Q: What does optB88-vdW give for a Ti-for-Sc substitution (TiSc) in Sc2Ge2S5 (#164) (1 out of 8) (remark: doubtful: it includes the strain energy of another functional's geometry)?
A: The energy of substitution is 2.0 eV.

Q: What does r2SCAN+D3(BJ)-ATM give for H substituting for O (site 2 of 4) in YTaO4 (P21) (1 in 16) (remark: doubtful: it includes the strain energy of another functional's geometry)?
A: The energy of substitution is 5.5 eV.

Q: What does r²SCAN give for a Br-for-S substitution (BrS) in beta-NaS (1 out of 16) (remark: doubtful: it includes the strain energy of another functional's geometry)?
A: The energy of substitution is -0.4 eV.

Q: What does GGA-PBEsol give for H substituting for O (site 3 of 5) in In2GeSiO7 (Cm) (1 in 21)?
A: The energy of substitution is 4.7 eV.